First-principles data

When a Bi6Cr2O15(010) slab in Ccc2 (O-terminated, with Bi beneath, from the bulk band edges) is calculated with HSE06, the conduction band minimum below the vacuum level is 3.6 eV.
When a DyMoO4Cl(001) slab in C2/m (Cl-terminated, with Dy, 2 O, O and Mo beneath, from the bulk band edges) is calculated with r2SCAN (remark: 4f levels left out), the conduction band minimum below the vacuum level is 6.0 eV.
We ran r2SCAN on a BaSi7P10(01-1) slab in P1 (P-terminated, with Si and P beneath, from the bulk band edges) and found that its conduction band minimum below the vacuum level is 3.9 eV.
When an AgMo3O6(PO4)2(100) slab in P21/m (Ag-terminated, with O beneath, from the bulk band edges) is calculated with r2SCAN+U, the conduction band minimum below the vacuum level is 4.9 eV.
When a Fe2(OH)3Cl(11-1) slab in C2/m (O2H2-terminated, with 2 Fe beneath, from the bulk band edges) is calculated with r2SCAN+U, the conduction band minimum below the vacuum level is 2.3 eV.
When a CaMn(BO3)2(01-12) slab in R-3 (terminated by half a plane of O, with B, O, half a plane of O and CaMn beneath, from the bulk band edges) is calculated with r2SCAN+U, the conduction band minimum below the vacuum level is 5.2 eV.
When the (102) surface of Ba2Si3O8 in P21 (ending in 2 Ba over 2 O and 2 O, from the bulk band edges) is calculated with HSE06, the conduction band minimum below the vacuum level is -1.2 eV.
When the (221) surface of La2SnS5 in Pbam (ending in LaS over S, from the bulk band edges) is calculated with r2SCAN, the conduction band minimum below the vacuum level is 4.4 eV.
We ran HSE06 on a Ba2SrTeO6(11-1) slab in C2/m (O-terminated, with 2 Ba beneath, from the bulk band edges) and found that its conduction band minimum below the vacuum level is -0.1 eV.
We ran r2SCAN on a BaZn(CO3)F2(0001) slab in P63/m (ZnCO3-terminated, with F beneath, from the bulk band edges) and found that its conduction band minimum below the vacuum level is 1.2 eV.
When a KInTe2(100) slab in I4/mcm (Te-terminated, with KIn beneath, from the bulk band edges) is calculated with HSE06, the conduction band minimum below the vacuum level is 4.1 eV.
When an InSbSe3(103) slab in Pnma (Se-terminated, with Sb, Se, 2 Se, Se, InSe and Sb beneath, from the bulk band edges) is calculated with r2SCAN+rVV10, the conduction band minimum below the vacuum level is 4.2 eV.